[HSE] La₅Ag₄Cu(101) slab (P4/mmm), 10.8 Å thick film: density of states N(E) averaged over approximately EF ± 0.2 eV = 0.577 states/eV per atom
[r2SCAN+SOC] Nb₄ZnSi(101) slab (P4/mcc), 5.9 Å thick film (remark: doubtful: it includes the strain energy of another functional's geometry): γ_surf = 2.43 J m-2
[MACE-MPA-0 (machine-learned potential)] Fe₃Co₄Ni₅ (P4̄m2), neutral cobalt-on-nickel antisite (site 3 of 3), 48-site supercell, all Δμ = 0 relative to the elemental phases: formation energy = 0.15 eV
[GGA-PBEsol] Mg3SnSe4 (I-42m): atomic volume = 28.7 Å^3/atom
[HSE] NbMo₈(110) slab (I4/mmm), 6.7 Å thick film: work function = 4.77 eV
[r²SCAN] ScTi₂Co₃ (P4/mmm), gold replacing cobalt (13-fold site), 1/12 substitution: substitutional energy = 0.12 eV
[HSE] CaRu₆P₄ (P6̄m2), neutral missing phosphorus atom (6-fold site), 33 atoms per supercell: density of states N(E) averaged over approximately EF ± 0.4 eV = 0.408 states/eV per atom
[GGA-PBEsol] HfMnIr₂Co₂Al₂ (P4̄m2), mercury replacing aluminum (8-fold site), 1/8 substitution: substitutional energy = 2.98 eV
[GGA-PBEsol] MnPd₅ (Amm2), neutral missing palladium atom (site 3 of 3), 36 atoms per supercell: avg. 1NN radial relaxation around the defect (+ outward, − inward) = -0.039 Å, displacement d_max of the most displaced host atom = 0.052 Å
[HSE] Zr₅Pb₃Sb (P6₃/mcm), indium replacing lead, 1/12 substitution: substitutional energy = 0.10 eV
[GGA-PBEsol] Y₅ScAl₄(110) slab (P4/mmm), 7.5 Å thick film: calculated energy gap = 0.00 eV
[r2SCAN+rVV10+SOC] Mo3S2SeTe3 (Cm), sheet, 2 layers (remark: doubtful): EA = 4.75 eV
[GGA-PBEsol] MnAuO3 (P21/m), (100) surface, 13.3 Å film (remark: not the ground state): total magnetic moment per atom = 0.66 μB per atom
[r²SCAN] NbPtSi2 (P4/nmm): lattice constant a = 3.706 Å, c lattice constant = 8.903 Å, D_calc = 9.345 g/cm^3, nearest-neighbor distance averaged over all atoms = 2.578 Å, average bond length from Pt to its 8 closest atoms = 2.562 Å
[HSE] Al2AsSb (R-3m), neutral Al vacancy, 28-atom cell: density of states N(E) averaged over approximately EF ± 0.4 eV = 0.266 states/eV per atom
[r²SCAN] MgCd₃S₃Se (Pm), neutral hydrogen interstitial, 32 atoms per supercell: calculated widest band gap in the vicinity of the Fermi level = 1.715 eV, calculated HOMO-LUMO gap = 0.000 eV